Task: estimate the DFT-PBE result for GeSn2N4 (I-42d, No. 122).
Answer: lowest optical phonon at the zone centre (negative if imaginary) 84.17 cm⁻¹

Q: What does rev-vdW-DF2 give for β-SnSe (Cmcm) (+1% biaxial strain in the (010) plane)?
A: The lowest optical phonon at the zone centre (negative if imaginary) is -54.31 cm⁻¹.

Task: estimate the SevenNet-0 (machine-learned potential) result for Sr2CaO3 (P-3m1, No. 164) (+1.2% (0001) biaxial strain).
Answer: lowest optical phonon at the zone centre (negative if imaginary) 90.33 cm⁻¹

Task: estimate the DFT (LDA) result for CdHgS2 (P3m1, No. 156) (+0.8% (10-10) biaxial strain).
Answer: lowest optical phonon at the zone centre (negative if imaginary) 29.91 cm⁻¹

Task: estimate the DFT-PBE result for LaLuO2S (P3m1, No. 156) (+0.75% (0001) biaxial strain).
Answer: lowest optical phonon at the zone centre (negative if imaginary) 45.03 cm⁻¹

Q: What does DFT-PBE give for CsCl-type TiRu (+2.4% uniaxial strain parallel to [110])?
A: The lowest optical phonon at the zone centre (negative if imaginary) is 205.0 cm⁻¹.

Task: estimate the PET-OMAD-S (machine-learned potential) result for In2Ga5N2Sb5 (Cm) (remark: doubtful: it relaxed to a cell whose proportions differ from the given one's by over 8%).
Answer: lowest optical phonon at the zone centre (negative if imaginary) 18.13 cm⁻¹

Q: What does DFT (LDA) give for rutile-type cobalt(II) fluoride (+1.6% (001) biaxial strain)?
A: The lowest optical phonon at the zone centre (negative if imaginary) is 31.88 cm⁻¹.

Task: estimate the PET-OMat-S (machine-learned potential) result for Au3Sn (Fm-3m).
Answer: lowest optical phonon at the zone centre (negative if imaginary) 68.05 cm⁻¹

Q: What does r²SCAN+rVV10 give for MgO (magnesium oxide) (P4/nmm, No. 129) (remark: doubtful: the result may have an error that comes from the set-up or the analysis)?
A: The lowest optical phonon at the zone centre (negative if imaginary) is 325.3 cm⁻¹.

Q: What does DFT-r2SCAN give for In2AlAs3 (I-4m2, No. 119)?
A: The lowest optical phonon at the zone centre (negative if imaginary) is 55.14 cm⁻¹.

Task: estimate the SevenNet-0 (machine-learned potential) result for α-PbO2-type SnO2 (Pbcn).
Answer: lowest optical phonon at the zone centre (negative if imaginary) 123.2 cm⁻¹